Simulation summary

VPd12Ag3 (space group P4/mmm), neutral V-on-Ag antisite (site 1 of 2), 32-atom cell, from the pure elements by r2SCAN (remark: doubtful: the cells may be in different spin or electronic states, so their differences needn't come from the stated change) → formation enthalpy -1.04 eV
MgPd9Cu2 intermetallic (space group P4/mmm, #123), neutral magnesium-on-palladium antisite defect (Mg_Pd) (site 1 of 4), vs. pure elements, 48 atoms/cell by PET-MAD-S 1.6 (machine-learned potential) → formation enthalpy -0.88 eV
TaZn7 intermetallic (space group Fm-3m, #225), neutral tantalum-on-zinc antisite defect (Ta_Zn) (next to 12 Zn), 32-atom host supercell, Ta-rich regime by r2SCAN (remark: doubtful) → formation enthalpy -0.31 eV
calcium palladium antimonide (Ca2Pd9Sb4) (space group P-3m1, #164), neutral native palladium interstitial (Pd_i), vs. pure elements, 45 atoms/cell by MS-B86bl (remark: doubtful: it includes the strain energy of another functional's geometry) → formation enthalpy -0.41 eV
Sr2Pd4Ga3Al intermetallic (space group P-4m2, #115), neutral strontium monovacancy (V_Sr), vs. pure elements, 40 atoms/cell by r2SCAN (remark: doubtful) → formation enthalpy 3.20 eV
Ga7AlTeSe7 (space group P3m1, #156), neutral gallium monovacancy (V_Ga) (site 4 of 7), vs. pure elements, 48 atoms/cell by r2SCAN+D4 → formation enthalpy 3.05 eV
WMoCuAl5 intermetallic (space group P4/mmm, #123), neutral aluminum-on-tungsten antisite defect (Al_W), vs. pure elements, 32 atoms/cell by r2SCAN → formation enthalpy 1.71 eV
La6Rh2CoAu intermetallic (space group R3, #146), neutral lanthanum monovacancy (V_La) (site 1 of 2), vs. pure elements, 30 atoms/cell by WC (remark: doubtful: it includes the strain energy of another functional's geometry) → formation enthalpy 1.63 eV
BaSr2Ag6 intermetallic (space group P6/mmm, #191), neutral strontium monovacancy (V_Sr), vs. pure elements, 27 atoms/cell by r2SCAN → formation enthalpy 2.74 eV
Hf3S2SeTe3 (space group P31m), neutral Te vacancy, 27-atom cell, from the pure elements by rev-vdW-DF2 (remark: doubtful: it includes the strain energy of another functional's geometry) → formation enthalpy 2.76 eV
Hf2Zr2NbS10 (space group P-3m1), neutral S vacancy (site 3 of 5), 45-atom cell, from the pure elements by r2SCAN+D3(BJ) → formation enthalpy 4.54 eV
BaCaIr2N2 (space group P-4m2), neutral Ba vacancy, 24-atom cell, from the pure elements by r2SCAN+SOC (remark: doubtful: it includes the strain energy of another functional's geometry) → formation enthalpy 4.23 eV
Nb13Au3 intermetallic (space group Pmmm, #47), neutral carbon at an interstitial site (C_i), 32-atom host supercell, Nb-rich regime by SOGGA (remark: doubtful: it includes the strain energy of another functional's geometry) → formation enthalpy 0.64 eV
ScRh2Si (space group I4/mmm), neutral Rh-on-Si antisite, 32-atom cell, from the pure elements by r2SCAN+SOC (remark: doubtful: it includes the strain energy of another functional's geometry) → formation enthalpy 0.96 eV
SrPt2ZnIn intermetallic (space group I-4m2, #119), neutral platinum monovacancy (V_Pt), vs. pure elements, 25 atoms/cell by PBEsol → formation enthalpy 1.51 eV
Hf2SnGeO8 (space group Cmm2, #35), neutral germanium-on-tin antisite defect (Ge_Sn), vs. pure elements, 48 atoms/cell by AM05 (remark: doubtful: it includes the strain energy of another functional's geometry) → formation enthalpy 0.52 eV